Calculated properties

Within hybrid DFT (HSE06), CuC2N3 in Cmcm is found to have a computed direct gap E$_g$^dir of 3.73 eV.
Within DFT (r2SCAN), Ga$_2$GeTe in #115 is found to have a magnetization M of 0.00 μB per atom.
Within r2SCAN+D4, from the optical spectrum, 1T-TiTe2 in P-3m1 is found to have a Drude plasma energy ħω_p of 2.62 eV.
Within DFT-PBEsol, Sc$_2$Sn$_7$ in #119 (wavelength: 633, thickness: 10) is found to have a mean absorption cross section per unit volume of a small sphere in water at wavelengths from 400 to 700 nm of 12.1 μm² per μm³, a mean absorption cross section per unit volume of a small sphere in water at wavelengths from 700 to 1350 nm of 2.4 μm² per μm³ and a mean interband contribution to Im ε between 800 and 2500 nm of 73.6.
Within r2SCAN+D4, Li$_3$H(OH)$_2$ in #11 is found to have an electron band mass of 0.84 m0.
Within DFT (r2SCAN), UFeB$_2$ in #62 is found to have a modulus of rigidity of 91.7 GPa and a Young's modulus of 229 GPa.
Within r2SCAN+rVV10, K$_2$MnAsCl in #129 is found to have a magnetization M of 0.00 μB per atom.
B$_2$O$_3$ in #5 was studied in DFT (r2SCAN), where its high-frequency relative permittivity equals 2.35.
Within DFT (r2SCAN), LiSbP2O7 in P21 is found to have a magnetization M of 0.00 μB per atom.
Within DFT-PBE, YInAl$_2$ in #123 is found to have a volume of 21.2 Å3/atom.
Cu$_2$ZnGeO$_4$ in #21 was studied in hybrid DFT (HSE06), where its computed direct gap E$_g$^dir equals 2.09 eV, its crystal density equals 4.86 g/cm3 and its formation energy ΔE$_{cp}$ relative to the most competing phases equals 52 meV atom⁻¹.
Within DFT-PBEsol, Li$_2$MgCl$_4$ in #31 is found to have a volume of 23.8 Å3/atom.